Calculated properties

Crystal & Symmetry & System & Method & Remark & Highest Γ-point phonon frequency [1/cm] \\
\hline
NiIn$_{2}$ & Fm$\bar{3}$m & biaxially strained by +1% in the (001) plane & HSE06 hybrid DFT & without LO-TO splitting & 172 \\
Cd$_{3}$ZnS$_{2}$Te$_{2}$ & P3m1 & at 6 GPa & Stillinger-Weber (force field) & without LO-TO splitting & 438 \\
NiSi$_{2}$P$_{3}$ & Imm2 & +2% [100] uniaxial strain & r2SCAN meta-GGA & without LO-TO splitting & 512 \\
L10 NiFe & - & biaxially strained by +1.5% in the (110) plane & HSE03 & without LO-TO splitting & 243 \\